With r2SCAN, we obtain for the Cd2Hg3S3Se2(010) surface [Imm2] (film thickness 6.3 Å) an electron affinity of 4.47 eV.

With BLYP, we obtain for the Ti_Cr defect in a sheet of CrI3 (1/8 substitution) an electron affinity of 4.61 eV.

Calculations on a (010) thin film of MgCdZnTe3 (approximately 9 Å thick, indexed in the ordered unit cell, with S on the outermost Te sites) with GAM yield an electron affinity of 3.96 eV.

With rSCAN, we obtain for a free-standing 2D crystal of SnSSe an electron affinity of 5.22 eV.

Calculations on the In2Ga3P4As(010) surface [Cm] (film thickness 8.0 Å) with PBEsol yield an electron affinity of 4.08 eV.

Calculations on a free-standing 2D crystal of SbSeCl [P6_3mc] (thickness 1 layer) with rVV10 (remark: doubtful) yield an electron affinity of 5.58 eV.

Calculations on the InAl4As2Sb3(010) surface [Cm] (film thickness 4.3 Å) with LDA yield an electron affinity of 3.81 eV.

With r²SCAN+D4, we obtain for the Cd5STe4(010) surface [Cm] (film thickness 9.0 Å) an electron affinity of 3.79 eV.

With PBEsol+D3(BJ), we obtain for the SrSnS2(010) surface [P2_1/m] (film thickness 8.3 Å) an electron affinity of 3.02 eV.

Calculations on the rock-salt NaH(001) surface (film thickness 11.9 Å) with HSE06@PBE yield an electron affinity of 0.80 eV.

Calculations on a (100) thin film of CuGa2AsTe2 (approximately 10 Å thick, indexed in the ordered unit cell, with P on the outermost As sites) with PBEsol yield an electron affinity of 4.15 eV.

Calculations on a (100) thin film of YInGaN3 (approximately 11 Å thick, indexed in the ordered unit cell, with Sb on the outermost N sites) with HSE06 yield an electron affinity of 3.83 eV.